## Ca2PbTe3 (Immm)
HSE06 results
largest normal-mode wavenumber at the simulation cell's Brillouin-zone center: 188.9 1/cm

## In4As2NP (Cm)
LDA results
largest normal-mode wavenumber at the simulation cell's Brillouin-zone center: 465.1 1/cm
energy relative to the composition-weighted average of In4N3P and In4As3P in their Cm forms: 84.62 meV/atom

## Ca3SiS (Imma)
MACE-MPA-0 (machine-learned potential) results
largest normal-mode wavenumber at the simulation cell's Brillouin-zone center: 257.6 1/cm

## Bi4TeSO12 (C222)
PBEsol results
largest normal-mode wavenumber at the simulation cell's Brillouin-zone center: 1018 1/cm

## wurtzite cadmium oxide
SevenNet-0+D3(BJ) (machine-learned potential) results
largest normal-mode wavenumber at the simulation cell's Brillouin-zone center: 432.4 1/cm

## Pb5SnS6 (C2/m)
PBEsol results
largest normal-mode wavenumber at the simulation cell's Brillouin-zone center: 234.1 1/cm

## YLuO4 (C2/m)
r2SCAN results
largest normal-mode wavenumber at the simulation cell's Brillouin-zone center: 920.4 1/cm
energy relative to the composition-weighted average of YO2 and LuO2 in their C2/m forms: 2.399 meV/atom

## Co3NiF4Br4 (Cm)
r2SCAN+rVV10 results
largest normal-mode wavenumber at the simulation cell's Brillouin-zone center: 390.0 1/cm
maximum site-projected spin moment: 2.609 μ_B
energy relative to the composition-weighted average of CoFBr and NiFBr in their P21/m forms: 2.309 meV/atom

## 1T-hafnium diselenide
rVV10 results
largest normal-mode wavenumber at the simulation cell's Brillouin-zone center: 206.3 1/cm

## MgZnBe2Se4 (I-4)
PBEsol results
largest normal-mode wavenumber at the simulation cell's Brillouin-zone center: 515.8 1/cm
energy relative to the composition-weighted average of MgBeSe2 and ZnBeSe2 in their I-42d forms: 6.551 meV/atom
reciprocal of the direction-averaged inverse hole effective mass: 0.369 mₑ
Hill-averaged shear modulus G_H: 32.03 GPa
E_Hill: 82.78 GPa
ν (Hill average): 0.292

## TlIn2H3F6 (C2/m)
PBEsol results
largest normal-mode wavenumber at the simulation cell's Brillouin-zone center: 1461 1/cm

## LuYBi2 (C2/m)
MACE-MPA-0 (machine-learned potential) results
largest normal-mode wavenumber at the simulation cell's Brillouin-zone center: 143.0 1/cm